DFT results

Y2PtSi3 [P6/mmm], Ti substituting for Y (next to 12 Si), 1 in 8 by optB88-vdW (remark: doubtful: it includes the strain energy of another functional's geometry) => substitutional energy 2.22 eV
Mg2 Si1 Sn1 Sr1 [I4mm, No. 107], gallium-on-tin substitution, substituted fraction x = 1/5 by HSE06 => substitutional energy 0.15 eV